Calculated properties

[vdW-DF2] Ti3NiS6 (R-3), (11-20) surface, 11.5 Å film (remark: doubtful: it includes the strain energy of another functional's geometry): surface energy γ = 0.47 J/m^2
[LDA] Al2Co3Mo (P4/mmm), (101)-oriented surface, film thickness 10.5 Å (remark: doubtful: it includes the strain energy of another functional's geometry): surface energy γ = 3.17 J/m^2
[r2SCAN+SOC] Ag8Au (I4/mmm), (100)-oriented surface, film thickness 17.2 Å (remark: doubtful: it includes the strain energy of another functional's geometry): surface energy γ = 1.10 J/m^2
[PET-MAD-S 1.6 (machine-learned potential)] PtZr2Ge2 (C2/m), (001)-oriented surface, film thickness 17.4 Å: surface energy γ = 1.73 J/m^2
[rev-vdW-DF2] Ba2Sr3Pd (Immm), (010) surface, 11.9 Å film (remark: doubtful: it includes the strain energy of another functional's geometry): surface energy γ = 0.42 J/m^2
[PBEsol] scheelite-type BiLiF4, (001)-oriented surface, film thickness 5.6 Å: surface energy γ = 0.56 J/m^2
[r2SCAN+SOC] Sn4GeTe5 (I4), (110)-oriented surface, film thickness 13.9 Å (remark: doubtful: it includes the strain energy of another functional's geometry): surface energy γ = 0.22 J/m^2
[PBEsol] CaCuSb (P63/mmc), (11-20) surface, 8.8 Å film: surface energy γ = 0.98 J/m^2
[r2SCAN+rVV10+SOC] TaCs2F2Br4 (C2/m), (110)-oriented surface, film thickness 12.2 Å: surface energy γ = 0.14 J/m^2
[PBEsol] Sr2Pt2Pd2P3 (I-4m2), (100) surface, 4.2 Å film: surface energy γ = 1.25 J/m^2
[PBEsol] trinickel silicide (Pm-3m), (311)-oriented surface, film thickness 4.2 Å: surface energy γ = 2.52 J/m^2
[HSEsol] PdCoGe2Si2 (R3m), (11-20)-oriented surface, film thickness 4.0 Å (remark: doubtful: it includes the strain energy of another functional's geometry): surface energy γ = 1.32 J/m^2